Calculated properties

compound  symmetry  case  functional  result
monoclinic MgP<sub>2</sub> (10-1) surface  C2/c  -  r2SCAN  surface formation energy 0.70 J/m2
hexagonal Hf<sub>2</sub>TiN<sub>3</sub>  P6<sub>3</sub>/mmc  -  r2SCAN  net magnetization 0.00 μB/atom
hexagonal Pt<sub>3</sub>B (11-21) surface  P6<sub>3</sub>22  -  r2SCAN  surface formation energy 1.54 J/m2
Ho3SnSe2  C2/m  no spin  r2SCAN+rVV10  formation energy from the elements -1.67 eV per atom